First-principles data

We ran r²SCAN on Ga in place of Si at the interface of CoSi2(111) on Si(111), type B (1.95×10¹⁴ per cm²) (remark: the contact is strongly strained; an idealized interface; this method failed its lab check) and found that its substitutional impurity energy in the bulk of the silicon, referenced to the principal interfacial site is 0.73 eV, its energy for Si-site substitution in the sixth atomic plane of Si with respect to the main interfacial site is 0.70 eV, its substitutional impurity energy in the third atomic plane of silicon, referenced to the principal interface site is 0.62 eV, its energy at the substitutional site in the second Si atomic layer relative to the main interface site is 0.25 eV, its relative energy E_rel on a lattice site in the 1st atomic plane of Si (main interface site taken as zero) is 0.21 eV and its energy on the Si site in the first atomic layer of CoSi2 relative to the main interface site is 0.00 eV.

When substitutional N on the Si site at the CoSi2(001)/Si(001) interface with half an atomic plane of Co (1.69×10¹⁴ cm⁻²) is calculated with r²SCAN (remark: another sort of site lies lower; the contact is strongly strained; a lone dopant may differ; an idealized interface; this method failed its lab check), the energy of an interstitial in Si away from the interface, relative to the main interface site is 0.81 eV, the substitutional impurity energy in the bulk of the silicon, referenced to the principal interfacial site is 0.95 eV, the relative energy (Si site in the 7th atomic layer of Si vs. main interface site) is 0.85 eV, the substitutional impurity energy in the third atomic plane of silicon, referenced to the principal interface site is 0.11 eV, the energy at the substitutional site in the second Si atomic layer relative to the main interface site is 0.00 eV and the relative energy E_rel on a lattice site in the 1st atomic plane of Si (main interface site taken as zero) is 0.30 eV.

We ran HSE on F interstitial at the PtSi/Si interface with PtSi(110) ∥ Si(111) (1.3×10¹⁴ cm⁻²) (remark: another sort of site lies lower; a nearly equal site gives another shift; an idealized interface; the same calculation in r2SCAN failed its lab check) and found that its energy of an interstitial in Si away from the interface, relative to the main interface site is 1.68 eV, its ΔE (interface interstitial minus main interface site) is 0.00 eV, its relative total energy with the impurity replacing an interfacial Pt atom, main interface site as zero is -0.55 eV and its energy difference, bulk interstitial in PtSi minus principal interface site is 2.97 eV.

When O interstitial at the TiGe2/Ge interface with TiGe2(010) ∥ Ge(001) (1.24×10¹⁴ cm⁻²) is calculated with HSE (remark: another sort of site lies lower; the contact is strongly strained; an idealized interface; the same calculation in r2SCAN failed its lab check), the energy of an interstitial in Ge away from the interface, relative to the main interface site is 2.05 eV, the energy on the Ge site in the first atomic layer of TiGe2 relative to the main interface site is -0.61 eV, the ΔE (interface interstitial minus main interface site) is 0.00 eV and the energy difference, bulk interstitial in TiGe2 minus principal interface site is 1.99 eV.

We ran r²SCAN on C in place of Si at the interface of C54-TiSi2(010) on Si(001) (1.35×10¹⁴ per cm²) (remark: another sort of site lies lower; the contact is strongly strained; an idealized interface; this method failed its lab check) and found that its substitutional impurity energy in the bulk of the silicon, referenced to the principal interfacial site is 1.01 eV, its relative energy (Si site in the 7th atomic layer of Si vs. main interface site) is 0.97 eV, its substitutional impurity energy in the third atomic plane of silicon, referenced to the principal interface site is 0.57 eV, its energy at the substitutional site in the second Si atomic layer relative to the main interface site is 0.00 eV, its relative energy E_rel on a lattice site in the 1st atomic plane of Si (main interface site taken as zero) is 0.70 eV and its ΔE (interface interstitial minus main interface site) is -0.33 eV.

When H as an interstitial at the interface of TiN(001) on Si(001) (1.35×10¹⁴ per cm²) is calculated with r²SCAN (remark: the contact is strongly strained; an idealized interface; this method failed its lab check), the energy of an interstitial in Si away from the interface, relative to the main interface site is 1.87 eV, the ΔE (interface interstitial minus main interface site) is 0.00 eV and the energy difference, bulk interstitial in TiN minus principal interface site is 2.47 eV.

When beryllium substituting for gallium at the Pt(311)/GaN(10-10) interface (2.02×10¹⁴ cm⁻²) is calculated with r²SCAN (remark: an idealized interface; this method failed its lab check on Si and Ge), the energy at the Ga site in bulk GaN relative to the main interface site is 1.33 eV, the relative energy (Ga-site substitution in the 6th GaN atomic layer vs. main interfacial site) is 1.16 eV, the ΔE vs. main interface site (Ga site, 3rd atomic layer of GaN) is 0.69 eV, the substitutional impurity energy on the gallium site in the second atomic plane of GaN, referenced to the principal interface site is 0.34 eV and the energy on the Ga site in the first atomic layer of GaN relative to the main interface site is 0.00 eV.

When substitutional Sb on Ge or Si sites at the Si0.5Ge0.5/Si(110) interface (1.19×10¹⁴ cm⁻²) is calculated with r²SCAN (remark: the alloy is an ordered stand-in), the substitutional impurity energy in the bulk of the silicon, referenced to the principal interfacial site is -0.02 eV, the energy change on moving the impurity from the main interface site to a lattice site in the fifth silicon atomic layer is -0.01 eV, the substitutional impurity energy in the third atomic plane of silicon, referenced to the principal interface site is 0.00 eV, the energy at the substitutional site in the second Si atomic layer relative to the main interface site is 0.01 eV, the relative energy E_rel on a lattice site in the 1st atomic plane of Si (main interface site taken as zero) is 0.02 eV and the energy on the Ge site in the first atomic layer of Si0.5Ge0.5 relative to the main interface site is 0.00 eV.

We ran HSE on Zr_Pt substitutional defect at the interface between PtSi(001) and Si(001) (0.84×10¹⁴ cm⁻²) (remark: an idealized interface; the same calculation in r2SCAN failed its lab check) and found that its energy on the Pt site in the fourth atomic layer of PtSi relative to the main interface site is 0.00 eV and its energy at the Pt site in bulk PtSi relative to the main interface site is 1.62 eV.

When interstitial Ni at the SiO2/Si(001) interface, abrupt model (1.69×10¹⁴ cm⁻²) is calculated with HSE (remark: energies inside the oxide are probably several eV too high; an idealized interface; this method failed its lab check), the energy of an interstitial in Si away from the interface, relative to the main interface site is 0.08 eV, the ΔE (interface interstitial minus main interface site) is 0.00 eV and the energy difference, bulk interstitial in SiO2 minus principal interface site is 2.73 eV.

When Si_Ga at the interface of Al(001) with As-terminated GaAs(001) (1.56×10¹⁴ cm⁻²) is calculated with r²SCAN (remark: an idealized interface; this method failed its lab check on Si and Ge), the energy at the Ga site in bulk GaAs relative to the main interface site is 0.74 eV, the relative energy (Ga-site substitution in the 6th GaAs atomic layer vs. main interfacial site) is 0.51 eV, the energy on the Ga site in the fourth atomic layer of GaAs relative to the main interface site is 0.28 eV and the substitutional impurity energy on the gallium site in the second atomic plane of GaAs, referenced to the principal interface site is 0.00 eV.

When C in place of Ge or Si at the interface of Ge on Si(111) (1.95×10¹⁴ per cm²) is calculated with HSE, the substitutional impurity energy in the bulk of the silicon, referenced to the principal interfacial site is 0.07 eV, the energy at the substitutional site in the second Si atomic layer relative to the main interface site is 0.05 eV, the relative energy E_rel on a lattice site in the 1st atomic plane of Ge (main interface site taken as zero) is 0.00 eV and the substitutional impurity energy in the bulk of the germanium, referenced to the principal interfacial site is 0.23 eV.

When Sb in place of Ge at the interface of NiGe(212) on Ge(001) (1.55×10¹⁴ per cm²) is calculated with r²SCAN (remark: the contact is strongly strained; an idealized interface; this method failed its lab check), the energy at the Ge site in bulk NiGe relative to the main interface site is 0.58 eV.

When substitutional Zn on the Ge site at the GaAs/Ge(001) interface (1.55×10¹⁴ cm⁻²) is calculated with r²SCAN, the substitutional impurity energy in the bulk of the germanium, referenced to the principal interfacial site is 0.57 eV, the relative energy (Ge site in the 7th atomic layer of Ge vs. main interface site) is 0.59 eV, the substitutional impurity energy in the third atomic plane of germanium, referenced to the principal interface site is 0.75 eV, the energy at the substitutional site in the second Ge atomic layer relative to the main interface site is 0.62 eV and the relative energy E_rel on a lattice site in the 1st atomic plane of Ge (main interface site taken as zero) is 0.00 eV.

When As-for-Ge/Si substitution at the C49-phase TiSi2(010)/Si0.5Ge0.5(001) interface (1.62×10¹⁴ cm⁻²) is calculated with HSE (remark: an idealized interface; the same calculation in r2SCAN failed its lab check), the energy at the Ge site in bulk Si0.5Ge0.5 relative to the main interface site is 1.57 eV, the ΔE vs. main interface site (Si site, 3rd atomic layer of Si0.5Ge0.5) is 1.04 eV, the energy difference between the substitutional Si site in the first atomic layer of C49-TiSi2 and the main interface site (former minus latter) is 0.00 eV and the substitutional impurity energy on the Si site in bulk C49-TiSi2, relative to the main interface site is 1.36 eV.

We ran r²SCAN on Ga substituting for Ge at the NiGe(010)/Ge(001) interface (1.55×10¹⁴ cm⁻²) (remark: an idealized interface; this method failed its lab check) and found that its energy at the Ge site in bulk NiGe relative to the main interface site is 0.11 eV.

When magnesium replacing germanium or silicon at the interface of Si0.5Ge0.5 grown on (001)-oriented germanium (1.55×10¹⁴ cm⁻²) is calculated with r²SCAN (remark: the alloy is an ordered stand-in), the substitutional impurity energy in the bulk of the germanium, referenced to the principal interfacial site is -0.03 eV, the energy for Ge-site substitution in the sixth atomic plane of Ge with respect to the main interfacial site is -0.02 eV, the substitutional impurity energy in the third atomic plane of germanium, referenced to the principal interface site is 0.00 eV, the energy at the substitutional site in the second Ge atomic layer relative to the main interface site is 0.01 eV, the relative energy E_rel on a lattice site in the 1st atomic plane of Ge (main interface site taken as zero) is 0.18 eV and the energy on the Si site in the first atomic layer of Si0.5Ge0.5 relative to the main interface site is 0.20 eV.

We ran HSE on Y in place of Ti at the interface of Ti5Si3(10-11) on Si(001) (1.69×10¹⁴ per cm²) (remark: the contact is strongly strained; an idealized interface; the same calculation in r2SCAN failed its lab check) and found that its energy on the Ti site in the first atomic layer of Ti5Si3 relative to the main interface site is 0.00 eV and its energy at the Ti site in bulk Ti5Si3 relative to the main interface site is 1.40 eV.

We ran HSE on Se substituting for Ge at the PdGe(001)/Ge(111) interface (1.2×10¹⁴ cm⁻²) (remark: an idealized interface; the same calculation in r2SCAN failed its lab check) and found that its substitutional impurity energy in the bulk of the germanium, referenced to the principal interfacial site is 2.43 eV, its substitutional impurity energy in the third atomic plane of germanium, referenced to the principal interface site is 1.36 eV, its energy on the Ge site in the first atomic layer of PdGe relative to the main interface site is 0.00 eV and its energy at the Ge site in bulk PdGe relative to the main interface site is 1.48 eV.

When B substituting for Si at the TiN(111)/4H-SiC(0001) interface (3.05×10¹⁴ cm⁻²) is calculated with HSE (remark: an idealized interface; the same calculation in r2SCAN failed its lab check on Si and Ge), the energy cost of moving the impurity from the main interface site to an Si site deep inside the 4H polytype of SiC is 0.73 eV, the E_rel (X_Si, layer 3 of 4H-SiC) vs. main interface site is 0.45 eV and the ΔE for Si-site substitution in atomic layer 1 of 4H-SiC, referenced to the main interface site is 0.00 eV.

When NiSi2(111) contact to Si(111) in the type-B epitaxial orientation, with indium substituted for silicon at the interface (1.95×10¹⁴ cm⁻²) is calculated with HSE (remark: an idealized interface; the same calculation in r2SCAN failed its lab check), the substitutional impurity energy in the bulk of the silicon, referenced to the principal interfacial site is 1.02 eV, the substitutional impurity energy in the third atomic plane of silicon, referenced to the principal interface site is 0.99 eV, the energy on the Si site in the first atomic layer of NiSi2 relative to the main interface site is 0.00 eV and the energy at the Si site in bulk NiSi2 relative to the main interface site is 0.00 eV.

We ran r²SCAN on Ga substituting for Ge or Si at the NiSi0.5Ge0.5(10-1)/Si0.5Ge0.5(111) interface (1.88×10¹⁴ cm⁻²) (remark: an idealized interface; this method failed its lab check) and found that its energy at the Ge site in bulk Si0.5Ge0.5 relative to the main interface site is 0.97 eV, its energy at the Si site in bulk Si0.5Ge0.5 relative to the main interface site is 0.91 eV, its relative energy (Si-site substitution in the 6th Si0.5Ge0.5 atomic layer vs. main interfacial site) is 0.89 eV, its ΔE vs. main interface site (Si site, 3rd atomic layer of Si0.5Ge0.5) is 0.77 eV, its energy on the Si site in the first atomic layer of Si0.5Ge0.5 relative to the main interface site is 0.54 eV and its energy on the Si site in the first atomic layer of NiSi0.5Ge0.5 relative to the main interface site is 0.00 eV.

We ran r²SCAN on N substituting for Ge or Si at the NiSi0.5Ge0.5(10-1)/Si0.5Ge0.5(111) interface (1.88×10¹⁴ cm⁻²) (remark: another sort of site lies lower; a nearly equal site gives another shift; an idealized interface; this method failed its lab check) and found that its energy at the Si site in bulk Si0.5Ge0.5 relative to the main interface site is 1.77 eV, its energy at the Ge site in bulk Si0.5Ge0.5 relative to the main interface site is 1.89 eV, its energy difference, bulk interstitial in Si0.5Ge0.5 minus principal interface site is 1.06 eV, its relative energy (Si-site substitution in the 6th Si0.5Ge0.5 atomic layer vs. main interfacial site) is 1.73 eV, its ΔE vs. main interface site (Si site, 3rd atomic layer of Si0.5Ge0.5) is 1.48 eV and its energy on the Ge site in the first atomic layer of Si0.5Ge0.5 relative to the main interface site is 0.06 eV.

When the Si-for-Ga or Si-for-In substitution at the heterointerface of In0.5Ga0.5As on (001)-oriented InP (1.43×10¹⁴ cm⁻²) is calculated with HSE (remark: another sort of site lies lower), the energy on the In site in the first atomic layer of InP relative to the main interface site is 0.00 eV and the energy at the In site in bulk In0.5Ga0.5As relative to the main interface site is -0.03 eV.